DFT results

A surface Zr atom (bonded to 6 O, and to Cl of the adsorbate; 1.1 Å below the adsorbate-free surface's top heavy atom) beside the adsorbed product of the step O-H* + AlCl3 → O-AlCl2* + HCl on hydroxylated monoclinic ZrO2 (001) facet with 7.5 μ-OH groups per nm² (areal coverage of 0.93 per square nanometer) was studied in r2SCAN+rVV10 (remark: the product may have lower forms), where its minimum Zr–O bond length equals 1.99 Å, its longest Zr-O bond distance equals 2.33 Å and its interatomic distance of the Zr-Cl bond (substrate to adsorbate) equals 2.73 Å.